Simulation summary

At the PBEsol level, monoclinic Cd2HgZnS4 (#8) shows a K_0 of 64 GPa.

At the PBEsol level, monoclinic Al2Si2SO5 (#8) shows a K_0 of 135 GPa.

At the PET-MAD-S 1.6 (machine-learned potential) level, rhombohedral Be2Mg2Se3Te (#160) shows a K_0 of 50 GPa.

According to PBEsol, TiVNi6 (Cmmm) has a K_0 of 228 GPa.

At the PET-OMAD-S (machine-learned potential) level, orthorhombic Ga3AlN2P2 (#35) shows a K_0 of 117 GPa.

At the rVV10 level, rhombohedral Na2ScO6Br (#148) shows a K_0 of 115 GPa.

According to MACE-MPA-0 (machine-learned potential), hexagonal MoCoSi (#189) has a K_0 of 262 GPa.

According to PET-OMat-S (machine-learned potential), orthorhombic CsKNa2C4 (#25) has a K_0 of 22 GPa.

At the rVV10 level, CdGa2HfO6 (P-3m1) shows a K_0 of 162 GPa.

According to HSE06, orthorhombic AlRuGa (#47) has a K_0 of 148 GPa.

At the PET-MAD-S 1.6 (machine-learned potential) level, BaInAs (P3m1) shows a K_0 of 38 GPa.

According to PBEsol, Cd4ZnTe5 (I-4m2) has a K_0 of 43 GPa.

At the MACE-MPA-0 (machine-learned potential) level, monoclinic LuGaNb2O8 (#8) shows a K_0 of 140 GPa.

According to MACE-MPA-0 (machine-learned potential), orthorhombic Ta2TiMoP4 (#25) has a K_0 of 179 GPa.

At the PET-OMAD-S (machine-learned potential) level, hexagonal V3GaC2 (#194) shows a K_0 of 192 GPa.

According to SevenNet-l3i5 (machine-learned potential), monoclinic Cs2SrCd2S4 (#12) has a K_0 of 24 GPa.

At the PET-OMAD-S (machine-learned potential) level, tetragonal LaAuGa6 (#123) shows a K_0 of 73 GPa.

At the r2SCAN level, rhombohedral SnIrF6 (#148) shows a K_0 of 30 GPa.

At the MACE-MPA-0 (machine-learned potential) level, tetragonal HfTi3Mo2Pt2 (#107) shows a K_0 of 173 GPa.

According to PBEsol, orthorhombic V5Co (#65) has a K_0 of 215 GPa.

According to PET-MAD-S 1.6 (machine-learned potential), hexagonal La2TeS (#194) has a K_0 of 66 GPa.

According to rigid-ion Morse (force field), Zn2ZrTiO6 (R3) has a K_0 of 196 GPa.

At the PBEsol level, tetragonal YIn2AlN4 (#82) shows a K_0 of 143 GPa.

At the PET-OMat-S (machine-learned potential) level, TaNb3Pt (Cm) shows a K_0 of 188 GPa.

According to PET-OMAD-S+D3(BJ) (machine-learned potential), tetragonal In2Te5 (#87) has a K_0 of 30 GPa.

At the LDA level, Cs2TlInI4 (P2/m) shows a K_0 of 18 GPa.

According to rVV10, trigonal TiSn2Se6 (#162) has a K_0 of 38 GPa.

According to optPBE-vdW, trigonal ReMoS3Te (#156) has a K_0 of 44 GPa.

According to PBEsol, tetragonal CuGaCl4 (#82) has a K_0 of 8 GPa.

At the PBEsol+D3(BJ)+SOC level, orthorhombic Cs2Li4PSb (#25) shows a K_0 of 22 GPa.

At the SevenNet-l3i5 (machine-learned potential) level, Sr2Sc2Si2O (I4/mmm) shows a K_0 of 56 GPa.

According to LDA, cubic VWTiRu (#216) has a K_0 of 260 GPa.